Calculated properties

Task: estimate the SevenNet-l3i5 (machine-learned potential) result for SrMgF4 (#36).
Answer: heat of formation -3.8 eV/atom

Task: estimate the WC result for K8TiPbO8 (#1) (remark: doubtful: it includes the strain energy of another functional's geometry).
Answer: heat of formation -1.7 eV/atom

Q: What does optB86b-vdW give for MoWSi4 (#65) (remark: doubtful: it includes the strain energy of another functional's geometry)?
A: The heat of formation is -0.4 eV/atom.

Q: What does PBE+D3 give for BiSbSeTe2 (#160) (remark: doubtful: it includes the strain energy of another functional's geometry)?
A: The heat of formation is -0.2 eV/atom.

Q: What does PBE give for MnGe (#198)?
A: The heat of formation is -0.1 eV/atom.

Task: estimate the r2SCAN result for BAlN2 (#31) (remark: doubtful: it includes the strain energy of another functional's geometry).
Answer: heat of formation -1.1 eV/atom

Q: What does PBE give for Ga3Al3AsP2Sb3 (#157)?
A: The heat of formation is -0.3 eV/atom.

Q: What does PBE+D3 give for Zn3Cd2S3Se2 (#8) (remark: doubtful: it includes the strain energy of another functional's geometry)?
A: The heat of formation is -0.7 eV/atom.

Task: estimate the AM05 result for AuHO2 (#31) (remark: doubtful: it includes the strain energy of another functional's geometry).
Answer: heat of formation -0.2 eV/atom

Q: What does PET-MAD-S 1.6 (machine-learned potential) give for In4Se3S (#221)?
A: The heat of formation is -0.6 eV/atom.

Q: What does PBE+D3(BJ) give for a 2D form of BiSc3SeTe5 (#8) (1L)?
A: The heat of formation is -0.8 eV/atom.

Q: What does PET-MAD-S 1.6 (machine-learned potential) give for AgCuF4 (#14)?
A: The heat of formation is -1.5 eV/atom.

Task: estimate the LDA result for Zr2SnMoTe8 (#10) (remark: not the ground state; doubtful: it includes the strain energy of another functional's geometry).
Answer: heat of formation -0.4 eV/atom

Task: estimate the optB88-vdW result for Hf3TiTe8 (#10).
Answer: heat of formation -0.8 eV/atom

Q: What does PBEsol give for NiAg2Cu3 (#12)?
A: The heat of formation is 0.1 eV/atom.

Task: estimate the MACE-MPA-0 (machine-learned potential) result for ZrGeO4 (#12).
Answer: heat of formation -2.6 eV/atom

Task: estimate the r2SCAN result for HfSn2GeO8 (#44) (remark: doubtful: it includes the strain energy of another functional's geometry).
Answer: heat of formation -2.4 eV/atom

Task: estimate the PBEsol result for Ta2VW3 (#65).
Answer: heat of formation -0.1 eV/atom

Q: What does WC give for MoCrB2 (#109) (remark: doubtful: it includes the strain energy of another functional's geometry)?
A: The heat of formation is -0.5 eV/atom.

Q: What does PET-OMat-S+D3(BJ) (machine-learned potential) give for a sheet of HfZr2SnS8 (Cm) (1 layer)?
A: The heat of formation is -1.3 eV/atom.

Q: What does PBEsol give for CdZn4S4Se (R3m)?
A: The heat of formation is -0.7 eV/atom.

Q: What does PBE give for ScBN2 (#31) (remark: doubtful: it includes the strain energy of another functional's geometry)?
A: The heat of formation is -1.2 eV/atom.

Q: What does PBEsol give for Ga3Al5Sb8 (Cm) (remark: doubtful: it includes the strain energy of another functional's geometry)?
A: The heat of formation is -0.1 eV/atom.

Q: What does rVV10 give for a 2D form of VCr2Se2Te4 (#12) (1L)?
A: The heat of formation is -0.2 eV/atom.